Computed values

gadolinium ditelluride(100) slab (No. 129), 4.4 Å film by r2SCAN → WF 5.48 eV
SnSi$_2$Ge$_3$ (No. 9), substitutional Bi on the Sn site (Bi$_{\mathrm{Sn}}$), 1 in 6 by HSE06 → theoretical largest gap near E$_F$ 0.535 eV, theoretical energy separation between the highest filled and lowest empty states 0.000 eV
CoCu8 (I4/mmm) by MEAM (force field) → G$_H$ 54.20 GPa, Young's modulus (Voigt–Reuss–Hill average) 144.9 GPa, elastic stiffness c11 241.6 GPa, elastic stiffness c12 77.46 GPa, elastic stiffness c13 125.2 GPa, elastic stiffness c33 189.7 GPa
Y2GeCl2 (R-3m), sheet, 2 layers by vdW-DF2 → E$_{vac}$ − E$_{CBM}$ 4.46 eV
W$_3$Nb$_3$Ta (No. 63) by PBEsol (remark: doubtful: it relaxed to a cell whose proportions differ from the given one's by over 8%) → D(E) averaged from about 0.4 eV below to about 0.4 eV above E$_F$ 0.793 states/eV per atom, energy relative to the composition-weighted average of Ta$_4$W$_3$ and Nb$_4$W$_3$ in their I4/mmm forms 1.533 meV per atom
V$_2$Ba$_2$O$_5$ (No. 123), neutral vanadium vacancy (Vac$_{\mathrm{V}}$), 36-atom cell by HSE06 → D(E) averaged from about 0.4 eV below to about 0.4 eV above E$_F$ 0.060 states/eV per atom, spin polarization near E$_F$ 79.41 %, net magnetic moment of the simulation cell (spin only) 11 Bohr magnetons, largest single-site spin moment (m$_{max}$) 1.655 Bohr magnetons
PtRhWV (No. 47), substitutional Ni on the Pt site (Ni$_{\mathrm{Pt}}$), 1 in 8 by r2SCAN → unit-cell edge length a 3.790 angstrom, cell parameter along the b axis 3.828 angstrom, length of lattice vector c 3.905 angstrom, mean distance between the dopant and its 12 nearest neighbours 2.681 angstrom, volumetric strain based on volume per atom -0.890 %
Al$_7$AgCa$_2$ (No. 115), substitutional Li on the Ag site (Li$_{\mathrm{Ag}}$), 1 in 4 by r2SCAN → substitutional energy 0.27 eV
Ga$_3$InNi$_4$La$_2$ (No. 115), neutral antisite Ni on the Ga sublattice (Ni$_{\mathrm{Ga}}$) (4-fold site), 30-atom cell, from the pure elements by MS1 (remark: doubtful: it includes the strain energy of another functional's geometry) → E$_f$ 1.43 eV
Ag$_2$SiSe$_3$ (No. 14) by HISS+SOC → theoretical E$_{gap}$ 2.16 eV
YMnAu₄, thin (110)-oriented layer, ~8 Å thick by HSE06 → WF 4.00 eV
CuNi$_3$(110) slab (No. 123), 8.7 Å film by HSE06 (remark: doubtful: the run may have ended in a false, metastable or unconverged electronic or spin state) → net spin moment 0.63 μ_B/atom